DFT (r2SCAN) gives Si substituting for Cu at the Σ5 (310)[001] symmetric tilt grain boundary in θ-CuAl2 (2.2 solute atoms per nm²) (remark: may include another fault beside the boundary; the solute's site lies off the boundary plane) a nearest-neighbour Si–Cu spacing (minimum) of 2.33 Å, a nearest-neighbour Si–Al spacing (minimum) of 2.55 Å, a Bader charge on the silicon solute of -2.02 e and an expansion normal to the boundary relative to the clean boundary of 0.08 Å.
DFT (r2SCAN) predicts that Si at the Σ11 (332)[1-10] symmetric tilt grain boundary in fcc Cu (substituting for Cu, 0.83 solute atoms per nm²) has a nearest-neighbour Si–Cu spacing (minimum) of 2.33 Å, a Bader charge on the silicon solute of 0.18 e and an expansion normal to the boundary relative to the clean boundary of -0.01 Å.